We ran r2SCAN+rVV10 on a free-standing (011) film of 8 cation layers cut from polar orthorhombic (Pca21) ZrO2 (polar axis c, with 1 × (O replaced by N on the positive face and O replaced by F on the negative face) per 38 Å² cell) (remark: not checked against measurements) and found that its bond length averaged over cation layer 1 counting inward from the face toward which the polarization points is 2.124 Å, its bond length averaged over cation layer 2 counting inward from the face toward which the polarization points is 2.156 Å, its bond length averaged over cation layer 3 counting inward from the face toward which the polarization points is 2.150 Å, its bond length averaged over cation layer 4 counting inward from the face toward which the polarization points is 2.142 Å, its bond length averaged over cation layer 5 counting inward from the face toward which the polarization points is 2.145 Å and its bond length averaged over cation layer 6 counting inward from the face toward which the polarization points is 2.144 Å.

When a free-standing (011) film of 8 cation layers cut from monoclinic (P21/c) Hf0.5Zr0.5O2 (Hf and Zr in alternate planes, at +1.5% biaxial strain, bare) is calculated with r2SCAN+rVV10 (remark: not checked against measurements), the average bond length in cation layer 1 from the surface with the higher vacuum level is 2.068 Å, the average bond length in cation layer 2 from the surface with the higher vacuum level is 2.133 Å, the average bond length in cation layer 3 from the surface with the higher vacuum level is 2.134 Å, the average bond length in cation layer 4 from the surface with the higher vacuum level is 2.142 Å, the average bond length in cation layer 5 from the surface with the higher vacuum level is 2.142 Å and the average bond length in cation layer 6 from the surface with the higher vacuum level is 2.136 Å.

We ran r2SCAN+rVV10 on an unsupported 6-cation-layer HfO₂ (100) slab cleaved from the antipolar Pbca phase (hkl in the 10.0 × 5.2 × 5.0 Å cell setting, 1 NH₃/26 Å² adsorbed on each face) (remark: not checked against measurements) and found that its average bond length d_avg in cation layer 1 from the surface (mean of both sides of the slab) is 2.107 Å, its average bond length d_avg in cation layer 2 from the surface (mean of both sides of the slab) is 2.129 Å and its average bond length d_avg in cation layer 3 from the surface (mean of both sides of the slab) is 2.134 Å.